Computed values

hybrid DFT (HSE06) predicts that nickel at a substitutional site (Ni_Si) in elemental silicon (charge -1, spin 1/2, about Cs symmetry, nucleus: Si with 4 Si at 2.35 to 2.40 Å, 3.64 Å from the atom with the most spin, mean of 4 alike) (remark: not the lowest state that a search found; the ground state is unsure; the isotropic part lacks core polarization) has a smallest-magnitude principal value of the ²⁹Si hyperfine tensor of -16.9 MHz, an intermediate-magnitude principal value of the ²⁹Si hyperfine tensor of -17.3 MHz and a ²⁹Si principal hyperfine coupling constant of largest magnitude of -23.6 MHz.